DFT results

Q: What does r2SCAN, averaged at 300 K give for SrZnO2 (space group Pnma)?
A: The direction-averaged hole mass is 2.214 m₀.